DFT results

gaseous CrO2(OH)(OtBu)⁻, doublet, anion of: (tert-butoxo)(hydroxo)dioxochromium by ωB97X-D3(BJ) -> Hirshfeld charge on the Cr atom 0.64 e, Hirshfeld charge on each lone O on the central Cr -0.46 e, Hirshfeld charge on the hydroxo ligand -0.33 e, Hirshfeld charge on the tert-butoxo ligand -0.40 e, Hirshfeld spin population on the Cr atom 0.99, Hirshfeld spin population on each lone O on the central Cr -0.04